r2SCAN+rVV10 gives the polar orthorhombic Pca2_1 phase of HfO2 with 12.5% of its cations replaced by Y plane by plane in adjacent planes normal to its a axis and 3.12% of its O sites vacant for charge compensation (stress-free, Hf28Y4O62 cell, uniform polarization reversal with the polar and spacer layers swapping roles) an average anion displacement during polarization switching, measured against the cations of 0.495 Å and a Z* of an anion averaged over its travel of -1.96 e.
rev-vdW-DF2 predicts that CH3CH2C* on Si-terminated TiSi2(021) (C49 phase, cell with a < c < b) (remark: this method missed its lab check) has a formation energy with CH4(g) and H2(g) as reference states of 1.91 eV.
r2SCAN+rVV10 predicts that TiO2 in the rutile structure with Al on 2 of the Ti sites and 1 O site left vacant in 16 formula units (lowest arrangement found, (110) film at -2% biaxial strain, space group Fmm2, the ideal rutile cell's axes a ≤ b) (remark: not checked against measurements; the rutile cell can't hold a distortion that may lower it; for one orientation of the dopants; undoped rutile TiO2 comes out much too soft; includes local shifts around the defects) has a polar displacement parallel to a averaged over titanium sites of 0.007 Å, a mean polar displacement Δ_Ti along b of 0.007 Å and a mean Ti polar displacement ⟨u_c⟩ of 0.000 Å.
harmonic transition-state theory on rev-vdW-DF2 predicts that CH4 dissociation to CH3 + H on Ir(111) with 7.8 preadsorbed CH3 per nm² (1.03 nm² cell) (remark: this method missed its lab check on clean surfaces' barriers; the barrier may be too high, as the path starts above the reactants' lowest state) has a log10(k_f/s⁻¹) at 200 °C of -8.9, a log10(k_f/s⁻¹) at 300 °C of -5.8, a log10(k_f/s⁻¹) at 400 °C of -3.6, a log10 of the site-normalized backward rate constant in s⁻¹ at unit coverages, 300 °C of 7.7 and a decadic logarithm of the reactive sticking coefficient at 300 °C in the absence of blocking by the layer of -17.4.
r2SCAN+rVV10 predicts that (001)-oriented polar orthorhombic Hf0.5Zr0.5O2 (space group Pca2_1) between short-circuited (110)-oriented tungsten electrodes (8 cation planes thick, ordered alloy, bcc W strained to fit the film, abrupt single-domain model, polarization counted from cubic fluorite, with 1 O removed for each outermost cation at its top interface, polarized toward the top interface, at the interface that the polarization points away from) (remark: not checked against measurements) has an areal density of O(film)–W(electrode) contacts of 18.9 per nm², a shortest O(film)–W(electrode) distance of 2.08 Å, an average O–W contact length (O in the film, W in the electrode) of 2.18 Å, an areal density of Zr(film)–W(electrode) contacts of 13.9 per nm², a shortest Zr(film)–W(electrode) distance of 2.91 Å and an average Zr–W contact length (Zr in the film, W in the electrode) of 3.37 Å.
transition-state theory on rev-vdW-DF2//r2SCAN+rVV10 gives bis(ethylcyclopentadienyl)ruthenium adsorbed on a full inhibitor layer of butanal (bound by butanal → C4H8O*; 0.9 per nm²) on a-Si3N4 with 4.3 NH2/nm² and 4.3 NH/nm² (1.16 nm² cell, gas at 10 Pa) (remark: not checked against measurements; one patch of a glass that a learned potential made; the slab has a lower form; with estimated vibrations) a log₁₀ of the equilibrium fractional surface coverage of the undissociated molecule at 250 °C, reactions excluded of -6.0.
PBE0-D3(BJ)//ωB97X-D3(BJ) gives the gas-phase dissociative electron attachment e⁻ + iPr-amd → CH3CNCH(CH3)2⁻ + NiPr (parent molecule: the neutral radical of the N,N'-diisopropylacetamidinato ligand) (remark: not checked against measurements) a reaction threshold energy from thermochemistry at 0 K of 2.96 eV.
r2SCAN+rVV10 on rescaled r2SCAN geometries gives the V_Mo–O complex in Mo3Al (Pm-3n, #223) (O next to 1 Al and 3 Mo, including the vacancy's formation, O taken from H2O with release of H2, removed Mo referred to the pure element) (remark: not checked against measurements) a solution energy without ZPE correction of 3.58 eV and an energy of solution corrected for zero-point vibrations using r2SCAN frequencies of 3.35 eV.
r2SCAN with semicore states predicts that a Zn atom (bonded to 4 O at 1.91 to 2.11 Å) in amorphous oxide with a metal composition of In:Ga:Zn = 1:3:2 (defect-free, quenched sample 5) (remark: such values missed their lab check; a learned potential made the glass) has a ⁶⁷Zn NMR quadrupolar coupling parameter C_Q of 23.4 MHz.
scalar-relativistic CCSD(T) predicts that a pair of neutral B and Y atoms in vacuum (lowest electronic state found, head-on collision, by centre-of-mass energy) (remark: not checked against measurements) has a distance of closest approach r_0 at E = 1000 eV of 0.3743 Å and a distance of closest approach r_0 at E = 3000 eV of 0.2274 Å.
r2SCAN-D4//ωB97X-D3(BJ) gives the process RhFCl(g) + e⁻ → RhCl(g) + F⁺(g) + 2e⁻ (remark: not checked against measurements) a reaction threshold energy from thermochemistry at 0 K of 21.75 eV.
r2SCAN-D4/SMD//B3LYP-D4 predicts that the aqueous cleavage of the Ge-N bond of Ge(OH)3-NHGeH3 (a cluster model of germanium oxynitride) by acid hydrolysis with H3O⁺ (3 further explicit waters, etchant at 1 mol/L, associative path) (remark: this method missed its lab check) has an activation free energy at 25 °C (largest rise from the reactants or any earlier minimum) of 41.4 kJ/mol and a common logarithm of the transition-state theory (TST) rate per bond per second in 1 molar etchant at 25 °C of 5.5.